carbon substituting for oxygen near the interface of amorphous SiO2 on amorphous InGaZnO4, 6.4 Å into the a-InGaZnO4 from interface 2 by TASK (remark: one site in one model; one charge is only metastable; the glass itself may hold the carrier; includes a wider rearrangement of the stack; an unsure charge correction; its depth differs with its charge; the same calculation in HSE06 missed its lab check) → transition level above valence band of amorphous InGaZnO4 (+6/+5) 3.02 eV
nitrogen substituting for oxygen near the interface of amorphous Al2O3 on amorphous InGaZnO4, 2.5 Å into the a-InGaZnO4 from interface 1 by r2SCAN (remark: one site in one model; a metastable level in HSE06; the glass itself may hold the carrier; the same calculation in HSE06 missed its lab check) → transition level above valence band of amorphous InGaZnO4 (0/-1) 0.87 eV